r2SCAN+rVV10 shifted to the HSE06 gap run on Ag3Br2Cl4 (No. 12) finished: refractive index in the long-wavelength limit = 2.57, ε_inf = 6.62, n(589 nm) = 1.92, birefringence in the long-wavelength limit = 1.080, Δn at 589 nm = 1.129, photon energy at which the direct absorption coefficient reaches 1 μm⁻¹ = 1.43 eV
r2SCAN meta-GGA run on CaYSc2Se4 (No. 10) finished: C44 = 62.6 GPa, C55 = 62.9 GPa, C66 = 46.6 GPa, C15 = -23.1 GPa, C25 = 24.9 GPa, C35 = -0.2 GPa